Computed values

* AlN, Se_N, net charge +1 e: DFT (r2SCAN) Se–Al interatomic distance (3 closest Al neighbours) 2.27 Å, stretching force constant between selenium and each of its 3 nearest aluminum atoms 10.8 eV/Å², d(Se–Al) for the 4th nearest Al atom 2.34 Å, k_stretch(Se–Al) for the 4th nearest Al 7.4 eV/Å²